{"compound": "thermal ALD of Ru on Ru(0001) from Ru(Me-amd)2(CO)2, then AlH3(N(CH3)3)", "system": "doses: 10 Pa for 2 s then 100 Pa for 10 s, with 5 s purges, Me-amd: N,N'-dimethylacetamidinate", "method": "a mean-field microkinetic model on r2SCAN+rVV10//rev-vdW-DF2 (worse than guessing on published processes)", "remark": "this model missed its lab check; the model has no sink for the precursor's carbon, so any that stays limits growth; the cycles deposit an excess of the co-reactant's metal, off the film's composition, with solid AlN favoured; the co-reactant alone keeps depositing its own metal", "net Ru GPC at 400 °C [atoms/nm²]": 0.55}
{"compound": "thermal ALD of RuSi on Ru/Si-terminated CsCl-type RuSi(110) from Ru(C6H6)(chd), then SiH2Cl2", "system": "doses: 10 Pa for 2 s then 100 Pa for 10 s, with 5 s purges, chd: 1,3-cyclohexadiene", "method": "a mean-field microkinetic model on r2SCAN+rVV10//rev-vdW-DF2 (worse than guessing on published processes)", "remark": "this model missed its lab check; growth from the precursor alone may be false; the model has no sink for the precursor's carbon, so any that stays limits growth; some by-products' volatility is assumed; no growth of RuSi, with solid SiC favoured; that may be false, as this functional puts deposition too far uphill; not yet steady", "net Ru GPC at 300 °C [atoms/nm²]": 0.00, "net Si GPC at 300 °C [atoms/nm²]": 0.00}